DFT results

Formula, Symmetry, Case, Method, Remark, Result
Ti2RuSeS2, C2, -, GGA-PBE, -, density of states within about 0.4 eV of the Fermi level 0.723 states/eV per atom
Co₆MgP₄, P-6m2, +2% strain applied along the [0001] axis, r²SCAN, -, "density of states within about 0.4 eV of the Fermi level 0.548 states/eV per atom; energy relative to the unstrained cell 3.141 meV/atom; uniaxial stress, positive in tension 4.631 GPa"
C₂TaV, P-6, 5 GPa, WC, "doubtful: the average over energy may be far from the value at the Fermi level itself, and can even change the other way", density of states within about 0.4 eV of the Fermi level 0.467 states/eV per atom
orthorhombic perovskite O₃RuSr, -, -, r²SCAN, -, density of states within about 0.4 eV of the Fermi level 0.836 states/eV per atom
GaSb, Pa-3, -, PBEsol+D3(BJ), -, density of states within about 0.4 eV of the Fermi level 0.167 states/eV per atom
In₅SbSe₂Te₇, P3m1, constrained to the Bi₅SbSe₂Te₇ lattice, DFT-LDA, -, density of states within about 0.4 eV of the Fermi level 0.430 states/eV per atom
LiZn, P4/mmm, -, GGA-PBE, -, density of states within about 0.4 eV of the Fermi level 0.308 states/eV per atom
HfO₄W, Pc, "+3.6% shear, axes [001] and [010]", GGA-PBEsol, -, density of states within about 0.4 eV of the Fermi level 0.336 states/eV per atom; energy relative to the unstrained cell 5.682 meV/atom; shear stress 4.651 GPa
NbPt₃SSe₇, Pm, -, optB88-vdW, -, density of states within about 0.4 eV of the Fermi level 0.361 states/eV per atom
orthorhombic Ba₂CuO₆Tl₂, Cmce, "(001) in-plane biaxial strain of -2.4%, no out-of-plane cell relaxation", GGA-PBE, -, density of states within about 0.4 eV of the Fermi level 0.141 states/eV per atom; energy relative to the unstrained cell 11.85 meV/atom
MgSb2, P21/m, -, GGA-PBE, -, density of states within about 0.4 eV of the Fermi level 0.362 states/eV per atom
Ir₃O₈W, R-3, -, GGA-PBE, -, density of states within about 0.4 eV of the Fermi level 0.318 states/eV per atom